Y4Ru2NiGa (R-3m, No. 166) | r2SCAN meta-GGA | average volume per atom: 20.2 Å³ per atom
V5Se2 (I4/mmm, No. 139) | rVV10 | lowest optical phonon frequency at Γ (imaginary shown as negative): 28.93 cm⁻¹
CdPbHg6Se8 (Pm) | GAM | median energy of optical transitions: 3.143 eV
TaMoRh8 (Cmmm), -2% biaxial strain in the (001) plane | PET-OMat-S (machine-learned potential) | strain energy per atom: 12.65 meV atom⁻¹ | average in-plane stress (tensile positive): -7.165 GPa
GaBr2 (C2/m, No. 12), pressurized to 6 GPa | LAK | average electron effective mass: 0.36 m_e
ZrFeCoSi (P4_222, No. 93), cell parameters taken from TiFeCoSi | DFT (PBEsol) | mean nearest-neighbor separation: 2.384 Å | avg. 1NN shell distance (Zr site): 2.607 Å
Ce2S2Te (P-3m1), on the lattice of Lu2S2Te | PET-OMat-S (machine-learned potential) | C44: 46.33 GPa | ν (Hill average): 0.329 | longitudinal sound velocity vl (polycrystalline): 4.110 km s⁻¹ | transverse wave speed cT in a polycrystalline solid: 2.076 km s⁻¹ | Debye temperature from elastic constants: 235.9 K
NaLiSn4Cl10 (I422, No. 97) | DFT (PBEsol) (remark: doubtful) | mh* (harmonic average over directions): 1.013 m_e